- CaZnBiSb (I4/mmm), +1% biaxial strain in the (100) plane, other dimensions held: r2SCAN avg. NN distance rNN 3.022 angstrom, shortest Sb nearest-neighbour distance 2.779 angstrom, distance from Sb to its farthest first-shell neighbor 2.795 angstrom
- RuYF6 (No. 166), in the unit cell of RuAuF6: r2SCAN avg. NN distance rNN 2.085 angstrom, average nearest-neighbor distance at the 12-coordinate Y site 2.671 angstrom
- CaIn2 (No. 194), under biaxial strain of +4.5% in the (11-20) plane, other dimensions fixed: r2SCAN avg. NN distance rNN 3.098 angstrom, shortest Ca nearest-neighbour distance 3.313 angstrom, distance from Ca to its farthest first-shell neighbor 4.083 angstrom
- CdGeMg2O4 (Pmm2), on the lattice of CdSnMg2O4: r2SCAN+rVV10 avg. NN distance rNN 2.026 angstrom, average nearest-neighbor distance at the 4-coordinate Ge site 2.092 angstrom
- CuInGe2O6 (R3), on the lattice of CuInSi2O6: r2SCAN avg. NN distance rNN 1.863 angstrom, average nearest-neighbor distance at the 6-coordinate Ge site 1.858 angstrom
- Rb3Nb2S11 (No. 15), in the unit cell of K3Nb2S11: PBEsol avg. NN distance rNN 2.340 angstrom, d_avg (Rb site to first-shell neighbours) 3.491 angstrom
- TiSe3 (titanium triselenide) (No. 63), under biaxial strain of +2.4% in the (010) plane, other dimensions fixed: r2SCAN+D3(BJ) avg. NN distance rNN 2.460 angstrom, shortest Se nearest-neighbour distance 2.317 angstrom, distance from Se to its farthest first-shell neighbor 3.120 angstrom
- ScAuPd4 (No. 216), in the unit cell of ErAuPd4: PBEsol avg. NN distance rNN 2.764 angstrom, average nearest-neighbor distance at the 16-coordinate Sc site 3.103 angstrom
- V2CrN (No. 194), in the unit cell of Ti2CrN: r2SCAN (remark: doubtful) avg. NN distance rNN 2.240 angstrom, average nearest-neighbor distance at the 3-coordinate V site 2.033 angstrom
- MnBO3 (R-3c), on the lattice of YbBO3: r2SCAN avg. NN distance rNN 1.566 angstrom, average nearest-neighbor distance at the 6-coordinate Mn site 2.214 angstrom
- BaIrSn (No. 129), in the unit cell of BaIrGe: r2SCAN avg. NN distance rNN 2.862 angstrom, average nearest-neighbor distance at the 4-coordinate Sn site 2.605 angstrom
- σ-Ta2Al (No. 136), under biaxial strain of +2.4% in the (001) plane, other dimensions fixed: r2SCAN avg. NN distance rNN 2.699 angstrom, shortest Ta nearest-neighbour distance 2.577 angstrom, distance from Ta to its farthest first-shell neighbor 3.372 angstrom
- TcCuF6 (R-3), +1.5% biaxial strain in the (0001) plane, other dimensions held: r2SCAN avg. NN distance rNN 1.932 angstrom, shortest F nearest-neighbour distance 1.915 angstrom, distance from F to its farthest first-shell neighbor 2.053 angstrom
- C6H6 (benzene) (No. 61), under biaxial strain of +2.25% in the (010) plane, other dimensions fixed: r2SCAN+D3(BJ) avg. NN distance rNN 1.084 angstrom, shortest H nearest-neighbour distance 1.083 angstrom, distance from H to its farthest first-shell neighbor 1.084 angstrom
- LiCrO2 (C2/m), +1.5% biaxial strain in the (001) plane, other dimensions held: PBEsol avg. NN distance rNN 2.017 angstrom, shortest O nearest-neighbour distance 1.994 angstrom, distance from O to its farthest first-shell neighbor 2.148 angstrom
- Cr3MnSe8 (R-3m), -4.5% biaxial strain in the (0001) plane, other dimensions held: rev-vdW-DF2 avg. NN distance rNN 2.438 angstrom, shortest Se nearest-neighbour distance 2.434 angstrom, distance from Se to its farthest first-shell neighbor 2.448 angstrom
- Cu6BiSbSe8 (No. 38), under biaxial strain of +3.6% in the (001) plane, other dimensions fixed: r2SCAN avg. NN distance rNN 2.479 angstrom, shortest Sb nearest-neighbour distance 2.680 angstrom, distance from Sb to its farthest first-shell neighbor 2.757 angstrom
- PbS2 (lead(IV) sulfide) (No. 129), in the unit cell of NpS2: PBEsol avg. NN distance rNN 2.673 angstrom, average nearest-neighbor distance at the 9-coordinate Pb site 2.830 angstrom
- Zr2FeIn3 (No. 194), in the unit cell of Zr2FeAl3: PBEsol avg. NN distance rNN 2.691 angstrom, average nearest-neighbor distance at the 12-coordinate In site 2.803 angstrom
- Ti4W5 (No. 139), [100] axis strained by +3.6%, remaining dimensions unchanged: r2SCAN avg. NN distance rNN 2.724 angstrom, shortest W nearest-neighbour distance 2.707 angstrom, distance from W to its farthest first-shell neighbor 3.163 angstrom
- Ga6As3Sb2Bi (No. 12), in the unit cell of Sc6As3Sb2Bi: r2SCAN avg. NN distance rNN 2.754 angstrom, average nearest-neighbor distance at the 6-coordinate Ga site 2.859 angstrom
- ordered Hf0.25Zr0.75O2 (No. 121), under biaxial strain of +1.5% in the (100) plane, other dimensions fixed: r2SCAN avg. NN distance rNN 2.065 angstrom, shortest O nearest-neighbour distance 2.047 angstrom, distance from O to its farthest first-shell neighbor 2.091 angstrom
- CdHgZn6Te8 (Cm), +3% uniaxial strain along [010], other dimensions held: r2SCAN avg. NN distance rNN 2.687 angstrom, shortest Cd nearest-neighbour distance 2.798 angstrom, distance from Cd to its farthest first-shell neighbor 2.839 angstrom
- V2MoSe6 (No. 187), [11-20] axis strained by +2%, remaining dimensions unchanged: r2SCAN+rVV10 avg. NN distance rNN 2.505 angstrom, shortest Se nearest-neighbour distance 2.492 angstrom, distance from Se to its farthest first-shell neighbor 2.547 angstrom
- Pb2CdSn2S5 (No. 166), under biaxial strain of +1% in the (0001) plane, other dimensions fixed: HSE06 avg. NN distance rNN 2.904 angstrom, shortest Sn nearest-neighbour distance 2.921 angstrom, distance from Sn to its farthest first-shell neighbor 2.926 angstrom
- Fe5SbAs3 (No. 44), applied [001]–[100] shear of +2.25%: PBEsol avg. NN distance rNN 2.378 angstrom, shortest Sb nearest-neighbour distance 2.489 angstrom, distance from Sb to its farthest first-shell neighbor 2.602 angstrom
- Hg3S2Se (No. 186), under biaxial strain of +3% in the (0001) plane, other dimensions fixed: r2SCAN avg. NN distance rNN 2.638 angstrom, shortest S nearest-neighbour distance 2.617 angstrom, distance from S to its farthest first-shell neighbor 2.646 angstrom
- Zr4VMo5Ir2 (No. 38), applied [100]–[001] shear of +2.4%: r2SCAN avg. NN distance rNN 2.713 angstrom, shortest Zr nearest-neighbour distance 2.979 angstrom, distance from Zr to its farthest first-shell neighbor 3.462 angstrom
- V2WSiGe5 (No. 1), [010] axis strained by -3.6%, remaining dimensions unchanged: r2SCAN avg. NN distance rNN 2.529 angstrom, shortest V nearest-neighbour distance 2.524 angstrom, distance from V to its farthest first-shell neighbor 2.802 angstrom
- SnS2 (Fd-3m), +3.6% shear strain between [001] and [110]: HSE06 avg. NN distance rNN 2.559 angstrom, shortest S nearest-neighbour distance 2.550 angstrom, distance from S to its farthest first-shell neighbor 2.581 angstrom
- LiZr3C2 (No. 194), in the unit cell of MgZr3C2: r2SCAN avg. NN distance rNN 2.454 angstrom, average nearest-neighbor distance at the 12-coordinate Li site 3.356 angstrom
- AgF, sheet, +2% biaxial strain in its plane: r2SCAN avg. NN distance rNN 2.415 angstrom, out-of-plane distance between the outermost atoms 2.735 angstrom, shortest Ag nearest-neighbour distance 2.415 angstrom, distance from Ag to its farthest first-shell neighbor 2.415 angstrom